Calculated properties

amorphous HfO$_{2}$ with 6.7 OH/nm², reaction BuSH → SBu* + H* (by S-H scission; BuSH = butanethiol), 1.19 nm² supercell
functional: r²SCAN+rVV10
remark: one patch of a glass that a learned potential made
partial charge of the reacting Hf atom at the transition state from Bader analysis: 2.70 e
partial charge of the reacting O atom at the transition state from Bader analysis: -1.23 e
partial charge of the reacting S atom at the transition state from Bader analysis: -0.50 e
partial charge of the reacting H atom at the transition state from Bader analysis: 0.47 e

bare Ru(0001) slab, reaction HfCl4 → HfCl3* + Cl* at a full inhibitor layer of pivalic acid (bound by tBuCOOH → C5H9O2* + ½ H2; 3.8 per nm²), 1.57 nm² supercell
functional: r²SCAN+rVV10
partial charge of the reacting Hf atom at the transition state from Bader analysis: 2.28 e
partial charge of the reacting Cl atom at the transition state from Bader analysis: -0.50 e

bare C54-TiSi2(001), reaction HfCl4 → HfCl3* + Cl* at a full inhibitor layer of butanethiol (bound by BuSH → C4H9S* + H*; 5.1 per nm²), 1.57 nm² cell
functional: r²SCAN+rVV10
remark: an unconfirmed saddle; the inhibitors move aside, over an unknown barrier; the slab has a lower form
partial charge of the reacting Hf atom at the transition state from Bader analysis: 2.22 e
partial charge of the reacting Cl atom at the transition state from Bader analysis: -0.68 e

bare Cu(111) slab, reaction Hf(OtBu)4 → Hf(OtBu)3* + OtBu* (Hf(OtBu)4 = tetrakis(tert-butoxo)hafnium) at a full inhibitor layer of acetylacetone (enol) (bound by Hacac → C5H7O2* + ½ H2; 2.7 per nm²), less one molecule per cell,, 1.48 nm² supercell
functional: r²SCAN+rVV10
remark: an unconfirmed saddle; the inhibitors move aside, over an unknown barrier
partial charge of the reacting Hf atom at the transition state from Bader analysis: 2.70 e
partial charge of the reacting O atom at the transition state from Bader analysis: -1.13 e